Relaxed structures from a DFT study of one O atom on free-standing pristine monolayer 1H-WSe2

They can include metastable forms, forms that only their symmetry keeps from distorting, and reference structures, such as a clean host or a free molecule. Many lattices were held, and may come from another functional. Learned potentials proposed many of the starting structures, and made any amorphous part.

A sheet (1 O, 54 Se and 27 W atoms), relaxed in r2SCAN+rVV10:
82
Lattice="14.869 8.5846 0 -14.869 8.5846 0 0 0 17" pbc="T T F"
Se -1.634 0.943 6.137
Se -6.591 3.804 6.106
Se -3.291 3.828 6.077
Se 0.025 3.827 6.079
Se 3.325 3.805 6.108
Se -11.541 6.663 6.108
Se -8.24 6.665 6.103
Se -4.94 6.672 6.102
Se -1.633 6.67 6.107
Se 1.674 6.672 6.103
Se 4.974 6.665 6.104
Se 8.275 6.663 6.107
Se -13.175 9.52 6.08
Se -9.886 9.526 6.103
Se -6.59 9.527 6.108
Se -3.286 9.528 6.104
Se 0.02 9.528 6.105
Se 3.323 9.527 6.108
Se 6.619 9.526 6.102
Se 9.907 9.52 6.077
Se -8.243 12.388 6.104
Se -4.942 12.382 6.103
Se -1.633 12.387 6.108
Se 1.676 12.382 6.104
Se 4.976 12.387 6.104
Se -3.303 15.233 6.078
Se 0.036 15.233 6.08
W -3.347 1.932 7.739
W 0.078 1.931 7.742
W -1.634 16.135 7.742
W -8.244 4.759 7.767
W -4.93 4.764 7.761
W -1.634 4.75 7.757
W 1.664 4.765 7.763
W 4.978 4.759 7.768
W -13.204 7.623 7.759
W -9.888 7.621 7.768
W -6.591 7.618 7.769
W -3.29 7.622 7.767
W 0.023 7.622 7.768
W 3.325 7.618 7.77
W 6.622 7.621 7.767
W 9.938 7.623 7.757
W -11.543 10.471 7.764
W -8.242 10.482 7.77
W -4.936 10.48 7.769
W -1.633 10.477 7.768
W 1.67 10.48 7.77
W 4.976 10.482 7.769
W 8.277 10.471 7.761
W -6.591 13.337 7.767
W -3.295 13.345 7.763
W 0.029 13.345 7.764
W 3.325 13.336 7.768
Se -1.636 0.943 9.267
Se -6.587 3.802 9.421
Se -3.287 3.807 9.429
Se 0.019 3.807 9.431
Se 3.321 3.803 9.424
Se -11.549 6.667 9.423
Se -8.241 6.664 9.433
Se -4.938 6.665 9.431
Se -1.634 6.66 9.422
Se 1.671 6.667 9.432
Se 4.976 6.665 9.433
Se 8.283 6.668 9.422
Se -13.195 9.527 9.432
Se -9.892 9.526 9.432
Se -6.589 9.526 9.431
Se -3.284 9.526 9.433
Se 0.018 9.526 9.433
Se 3.324 9.527 9.432
Se 6.627 9.527 9.431
Se 9.928 9.527 9.429
Se -8.242 12.389 9.433
Se -4.939 12.387 9.432
Se -1.634 12.391 9.423
Se 1.672 12.387 9.432
Se 4.977 12.389 9.433
Se -3.289 15.248 9.43
Se 0.02 15.248 9.431
O -1.643 0.948 10.923

A sheet (1 O, 54 Se and 27 W atoms), relaxed in r2SCAN+rVV10:
82
Lattice="14.869 8.5846 0 -14.869 8.5846 0 0 0 17" pbc="T T F"
Se -3.315 3.821 6.646
Se -8.271 6.682 6.647
Se -4.96 6.689 6.615
Se -1.655 6.699 6.641
Se 3.28 9.518 6.648
Se 6.587 9.515 6.632
Se 9.891 9.529 6.641
Se -6.597 9.554 6.626
Se -3.295 9.568 6.632
Se -4.951 12.43 6.649
Se 4.948 12.381 6.625
Se 8.248 12.396 6.615
Se 3.278 3.78 6.737
Se 6.587 3.828 6.675
Se 1.64 6.631 6.706
Se -11.558 6.674 6.679
Se 4.933 6.654 6.672
Se 8.256 6.676 6.652
Se 11.598 6.709 6.706
Se -9.908 9.533 6.679
Se -0.003 9.541 6.652
Se -1.644 12.431 6.672
Se 1.629 12.412 6.675
Se 0.017 15.301 6.737
Se -1.642 0.984 6.752
Se -0.022 3.79 6.752
Se 1.603 0.981 6.989
W -4.982 4.783 8.283
W -1.698 4.828 8.331
W 8.26 4.777 8.319
W -9.896 7.62 8.341
W -6.596 7.64 8.286
W -0.018 7.645 8.327
W 3.297 7.629 8.334
W 6.596 7.621 8.314
W 9.891 7.638 8.327
W -3.319 7.655 8.288
W -8.225 10.486 8.314
W -4.949 10.51 8.295
W -1.65 10.507 8.314
W 1.645 10.488 8.318
W 4.944 10.476 8.295
W 8.232 10.492 8.288
W 11.491 10.502 8.331
W 3.328 13.325 8.314
W 6.606 13.337 8.286
W -3.306 13.36 8.335
W 1.629 4.751 8.413
W 4.936 4.769 8.361
W 13.221 7.658 8.413
W -11.435 10.493 8.439
W -0.011 13.37 8.361
W 1.716 16.102 8.439
W -0.153 1.996 8.542
Se -4.963 6.687 9.95
Se 8.247 12.4 9.95
Se -3.367 3.851 9.973
Se -8.22 6.653 9.959
Se -1.697 6.737 9.982
Se 1.636 6.709 10.012
Se 4.953 6.689 10.001
Se 8.244 6.677 9.985
Se 11.528 6.673 10.012
Se -9.754 9.513 10.044
Se -6.567 9.534 9.964
Se 3.3 9.543 9.98
Se 6.592 9.536 9.961
Se 9.838 9.547 9.982
Se -3.311 9.553 9.961
Se -0.009 9.551 9.985
Se -8.244 12.4 9.988
Se -4.963 12.4 9.981
Se -1.664 12.395 10.001
Se 1.66 12.384 9.987
Se 4.98 12.365 9.964
Se 3.405 15.135 10.044
Se 3.307 3.82 10.073
Se -0.119 3.977 10.068
Se 13.017 9.56 10.068
Se -0.003 15.256 10.073
Se -12.676 9.226 10.291
O 0.689 1.51 10.385

A sheet (1 O, 54 Se and 27 W atoms), relaxed in r2SCAN+rVV10:
82
Lattice="14.869 8.5846 0 -14.869 8.5846 0 0 0 17" pbc="T T F"
Se -1.765 1.018 6.803
Se 1.764 1.018 6.803
Se -6.618 3.82 6.836
Se -3.322 3.843 6.837
Se -0.001 3.837 6.804
Se 3.32 3.842 6.836
Se 6.616 3.82 6.836
Se -11.547 6.666 6.803
Se -8.261 6.68 6.839
Se -4.964 6.685 6.832
Se -1.656 6.677 6.838
Se 1.654 6.677 6.839
Se 4.961 6.685 6.832
Se 8.258 6.679 6.84
Se 11.546 6.666 6.804
Se -9.882 9.539 6.837
Se -6.6 9.54 6.832
Se -3.31 9.528 6.831
Se -0.001 9.529 6.837
Se 3.307 9.529 6.83
Se 6.597 9.54 6.831
Se 9.879 9.539 6.836
Se -4.956 12.398 6.839
Se -1.668 12.372 6.838
Se 1.666 12.372 6.837
Se 4.953 12.398 6.84
Se -0.001 15.132 6.802
O -0.001 0 8.499
W -3.372 1.945 8.499
W 3.369 1.946 8.5
W 0 1.994 8.5
W -8.265 4.773 8.499
W -4.971 4.789 8.499
W -1.641 4.768 8.499
W 1.639 4.767 8.5
W 4.968 4.787 8.499
W 8.263 4.77 8.5
W -13.143 7.587 8.5
W -9.921 7.621 8.5
W -6.608 7.637 8.5
W -3.312 7.629 8.5
W -0.001 7.627 8.499
W 3.311 7.63 8.499
W 6.604 7.64 8.499
W 9.92 7.621 8.499
W 13.141 7.587 8.5
W -8.239 10.495 8.499
W -4.952 10.487 8.499
W -1.664 10.471 8.5
W 1.662 10.471 8.5
W 4.949 10.485 8.499
W 8.237 10.494 8.5
W -0.001 13.279 8.5
W -3.31 13.365 8.5
W 3.307 13.366 8.5
Se -1.766 1.018 10.195
Se 1.764 1.018 10.197
Se -6.618 3.821 10.162
Se -3.323 3.842 10.162
Se -0.001 3.837 10.195
Se 3.32 3.843 10.162
Se 6.616 3.82 10.163
Se -11.547 6.667 10.196
Se -8.261 6.68 10.161
Se -4.964 6.685 10.168
Se -1.656 6.676 10.161
Se 1.654 6.677 10.16
Se 4.962 6.685 10.167
Se 8.258 6.679 10.159
Se 11.545 6.666 10.196
Se -9.881 9.539 10.162
Se -6.6 9.54 10.167
Se -3.309 9.529 10.168
Se -0.001 9.529 10.162
Se 3.307 9.529 10.169
Se 6.597 9.54 10.168
Se 9.879 9.539 10.163
Se -4.955 12.398 10.16
Se -1.668 12.372 10.162
Se 1.666 12.372 10.162
Se 4.953 12.398 10.159
Se -0.001 15.132 10.198

A sheet (1 O, 54 Se and 27 W atoms), relaxed in r2SCAN+rVV10:
82
Lattice="14.869 8.5846 0 -14.869 8.5846 0 0 0 17" pbc="T T F"
Se 0.025 15.31 5.661
Se -1.644 0.979 5.883
Se 1.685 0.987 5.874
Se -3.287 3.845 5.926
Se 3.326 3.848 5.93
Se -6.59 3.85 5.936
Se 0.019 3.854 5.909
Se 6.623 3.854 5.934
Se -11.546 6.727 5.878
Se -8.244 6.715 5.926
Se -4.942 6.705 5.937
Se -1.636 6.709 5.935
Se 1.676 6.707 5.934
Se 4.975 6.714 5.941
Se 8.283 6.715 5.933
Se 11.585 6.738 5.866
Se -9.887 9.578 5.917
Se -6.589 9.572 5.937
Se -3.295 9.56 5.91
Se 0.029 9.555 5.903
Se 3.316 9.576 5.936
Se 6.624 9.572 5.935
Se 9.923 9.579 5.92
Se -4.956 12.429 5.896
Se -1.622 12.427 5.916
Se 1.666 12.428 5.865
Se 4.982 12.432 5.909
W 0.022 1.92 7.542
W -3.311 13.425 7.534
W 3.302 13.396 7.54
W 0.062 13.527 7.465
W -1.532 16.186 7.472
W 1.574 16.203 7.47
W -3.279 1.922 7.575
W 3.316 1.921 7.574
W -8.253 4.809 7.588
W -4.934 4.797 7.597
W -1.63 4.789 7.586
W 1.667 4.792 7.588
W 4.972 4.802 7.6
W 8.289 4.799 7.587
W -9.914 7.671 7.572
W -6.596 7.661 7.597
W -3.293 7.669 7.593
W 0.026 7.669 7.591
W 3.319 7.668 7.6
W 6.631 7.668 7.6
W 9.963 7.672 7.574
W -8.246 10.529 7.593
W -4.922 10.539 7.584
W -1.622 10.484 7.56
W 4.969 10.539 7.59
W 8.279 10.525 7.595
W 1.645 10.554 7.574
O 0.032 15.305 8.51
Se -1.579 12.498 9.101
Se 0.018 3.808 9.236
Se 3.312 3.824 9.249
Se -11.645 6.723 9.189
Se -8.271 6.717 9.249
Se -1.632 6.704 9.248
Se 8.31 6.715 9.246
Se -13.238 9.486 9.195
Se 13.279 9.478 9.19
Se -9.91 9.564 9.246
Se -6.581 9.581 9.25
Se 3.299 9.601 9.246
Se 9.948 9.565 9.247
Se -4.907 12.456 9.241
Se 1.615 12.526 9.202
Se 4.94 12.457 9.236
Se -3.185 15.307 9.201
Se -3.273 3.823 9.25
Se -6.598 3.851 9.254
Se 6.633 3.851 9.257
Se -4.94 6.708 9.259
Se 1.668 6.702 9.257
Se 4.975 6.714 9.263
Se -3.272 9.585 9.251
Se 0.017 9.586 9.251
Se 6.621 9.58 9.258
Se -1.571 12.504 11.339

A sheet (1 O, 54 Se and 27 W atoms), relaxed in r2SCAN+rVV10:
82
Lattice="14.869 8.5846 0 -14.869 8.5846 0 0 0 17" pbc="T T F"
Se -0.002 15.261 6.087
Se -0.001 3.812 6.244
Se -11.567 6.689 6.206
Se 11.565 6.689 6.207
Se -13.208 9.531 6.205
Se -9.91 9.541 6.246
Se -0.002 9.534 6.246
Se 9.908 9.541 6.247
Se 13.206 9.531 6.206
Se -4.954 12.402 6.244
Se -1.642 12.395 6.207
Se 1.64 12.395 6.206
Se 4.952 12.402 6.246
Se -6.611 3.817 6.258
Se -3.307 3.815 6.252
Se 3.304 3.815 6.25
Se 6.609 3.817 6.257
Se -8.262 6.678 6.251
Se -4.958 6.677 6.265
Se -1.654 6.674 6.257
Se 1.653 6.675 6.257
Se 4.956 6.677 6.265
Se 8.259 6.679 6.253
Se -6.607 9.539 6.258
Se -3.305 9.537 6.251
Se 3.303 9.538 6.251
Se 6.605 9.539 6.258
W -0.001 13.421 7.821
W -1.596 16.182 7.821
W 1.594 16.182 7.821
W -0.001 1.871 7.88
W -8.27 4.775 7.914
W -4.956 4.764 7.922
W -1.653 4.76 7.914
W 1.651 4.76 7.913
W 4.953 4.762 7.921
W 8.269 4.773 7.914
W -9.933 7.626 7.898
W -6.617 7.632 7.921
W -3.3 7.634 7.921
W -0.001 7.63 7.915
W 3.299 7.635 7.921
W 6.613 7.635 7.922
W 9.932 7.626 7.899
W -11.58 10.478 7.898
W -8.262 10.492 7.916
W -4.949 10.498 7.913
W -1.649 10.511 7.898
W 1.646 10.512 7.899
W 4.947 10.497 7.914
W 8.259 10.492 7.917
W 11.579 10.477 7.899
W -3.274 13.372 7.881
W 3.272 13.372 7.881
O -0.001 15.262 8.961
Se -13.249 9.458 9.535
Se 13.247 9.459 9.536
Se -1.599 12.466 9.536
Se 1.597 12.466 9.536
Se -3.22 15.274 9.537
Se 3.219 15.275 9.535
Se -3.296 3.792 9.575
Se -0.001 3.775 9.561
Se 3.294 3.792 9.574
Se -8.287 6.681 9.575
Se -4.958 6.677 9.582
Se -1.649 6.67 9.58
Se 1.647 6.67 9.579
Se 4.955 6.677 9.581
Se 8.284 6.681 9.575
Se -9.931 9.529 9.566
Se -6.606 9.546 9.579
Se 6.603 9.546 9.58
Se 9.928 9.528 9.567
Se -3.29 9.557 9.575
Se -0.001 9.558 9.565
Se 3.288 9.558 9.575
Se -8.254 12.4 9.579
Se -4.922 12.42 9.562
Se 4.92 12.42 9.561
Se 8.252 12.4 9.58
Se -0.001 15.262 10.913

A sheet (1 O, 54 Se and 27 W atoms), relaxed in r2SCAN+rVV10:
82
Lattice="14.869 8.5846 0 -14.869 8.5846 0 0 0 17" pbc="T T F"
Se -0.002 15.275 6.211
Se -3.342 3.822 6.304
Se -0.026 3.838 6.301
Se -4.987 6.687 6.336
Se -1.677 6.698 6.319
Se 1.627 6.676 6.337
Se 4.913 6.653 6.34
Se 8.217 6.654 6.311
Se 11.514 6.673 6.26
Se 6.573 9.525 6.322
Se 9.866 9.54 6.292
Se 13.177 9.54 6.274
Se -3.323 9.558 6.337
Se -0.017 9.557 6.346
Se -4.99 12.388 6.318
Se -1.636 12.408 6.328
Se 3.274 3.763 6.386
Se -8.33 6.686 6.434
Se -13.239 9.477 6.445
Se -6.657 9.538 6.375
Se 3.259 9.549 6.354
Se -8.307 12.365 6.369
Se 1.653 12.443 6.424
Se 4.919 12.416 6.406
Se 8.209 12.415 6.354
Se -9.954 9.483 6.454
Se 3.196 15.305 6.702
W -1.677 16.172 7.889
W -0.07 1.953 7.966
W -4.973 4.767 7.99
W -1.686 4.778 7.968
W 1.608 4.769 8.002
W 4.922 4.762 8.025
W 8.237 4.762 7.992
W -6.603 7.63 8.031
W -3.322 7.643 7.99
W -0.028 7.639 7.995
W 3.272 7.628 8.004
W 6.582 7.612 7.984
W 9.884 7.627 7.952
W -4.976 10.501 8.004
W -1.668 10.512 8.004
W 1.609 10.502 8.033
W 4.944 10.456 8.01
W 8.236 10.477 7.981
W 11.526 10.48 7.951
W -3.324 13.363 7.957
W -0.062 13.458 7.994
W 3.276 1.892 8.096
W -8.294 10.485 8.068
W 6.591 13.336 8.067
W -9.879 7.638 8.201
W 3.321 13.281 8.166
W 1.341 16.19 8.191
O -0.272 15.248 9.011
Se -3.32 3.792 9.63
Se -1.679 6.676 9.646
Se 8.253 6.676 9.639
Se 11.567 6.688 9.605
Se 9.897 9.521 9.626
Se 13.174 9.482 9.601
Se -4.96 12.421 9.647
Se 1.501 1.071 9.693
Se -0.064 3.837 9.651
Se 3.256 3.844 9.7
Se 6.596 3.838 9.688
Se -4.935 6.666 9.667
Se 1.615 6.679 9.661
Se 4.931 6.681 9.666
Se -6.599 9.548 9.694
Se -0.041 9.537 9.677
Se 3.27 9.526 9.678
Se 6.609 9.498 9.655
Se -3.317 9.552 9.661
Se 5.012 12.255 9.742
Se 1.543 12.43 9.713
Se 8.279 12.365 9.672
Se -1.677 12.461 9.658
Se -8.14 6.657 9.758
Se -9.934 9.577 9.792
Se 3.852 14.909 10.138
Se 1.77 15.586 10.789

A sheet (1 O, 54 Se and 27 W atoms), relaxed in r2SCAN+rVV10:
82
Lattice="14.869 8.5846 0 -14.869 8.5846 0 0 0 17" pbc="T T F"
Se 0 14.543 6.481
Se -1.679 1.09 7.124
Se 1.677 1.09 7.124
Se -11.619 6.71 7.098
Se -8.271 6.692 7.132
Se 8.269 6.692 7.132
Se 11.617 6.71 7.098
Se -6.616 9.546 7.147
Se 6.613 9.546 7.147
Se -9.915 9.569 7.143
Se 9.913 9.569 7.143
Se -1.724 12.252 7.09
Se 1.722 12.252 7.09
Se -4.968 12.398 7.124
Se 4.966 12.398 7.123
Se -6.61 3.83 7.151
Se 6.608 3.83 7.151
Se -3.316 3.865 7.17
Se -0.001 3.868 7.183
Se 3.315 3.864 7.17
Se -4.97 6.683 7.168
Se -1.658 6.679 7.188
Se 1.656 6.679 7.188
Se 4.968 6.682 7.167
Se -3.329 9.495 7.155
Se -0.001 9.483 7.165
Se 3.326 9.494 7.155
O -0.002 16.105 7.427
W -13.246 7.75 8.736
W 13.244 7.751 8.736
W -0.001 13.193 8.668
W -3.278 13.358 8.741
W 3.276 13.357 8.742
W -3.318 1.956 8.818
W -0.001 1.955 8.824
W 3.316 1.956 8.818
W -8.273 4.785 8.798
W -4.976 4.785 8.833
W 4.974 4.784 8.834
W 8.271 4.785 8.798
W -9.937 7.64 8.779
W -6.629 7.643 8.815
W -3.323 7.624 8.843
W 3.321 7.623 8.843
W 6.627 7.643 8.814
W 9.934 7.64 8.779
W -1.675 10.438 8.816
W 1.672 10.438 8.816
W -8.259 10.507 8.812
W -4.959 10.494 8.808
W 4.957 10.494 8.807
W 8.256 10.507 8.811
W -1.665 4.789 8.853
W 1.663 4.789 8.853
W -0.001 7.618 8.854
Se -0.001 15.191 10.269
Se -4.922 12.429 10.44
Se -1.646 12.392 10.418
Se 1.644 12.392 10.418
Se 4.92 12.429 10.44
Se -3.242 15.291 10.4
Se 3.239 15.29 10.4
Se -1.665 0.97 10.468
Se 1.662 0.97 10.469
Se -3.329 3.834 10.507
Se -0.001 3.836 10.512
Se 3.327 3.834 10.507
Se -8.3 6.691 10.459
Se -4.993 6.687 10.497
Se -1.667 6.686 10.519
Se 1.665 6.685 10.519
Se 4.991 6.687 10.497
Se 8.298 6.691 10.459
Se -9.913 9.536 10.464
Se -3.328 9.537 10.494
Se -0.001 9.535 10.5
Se 3.326 9.537 10.494
Se 9.91 9.536 10.463
Se -6.613 9.553 10.476
Se 6.611 9.553 10.475
Se -8.232 12.41 10.479
Se 8.229 12.41 10.479
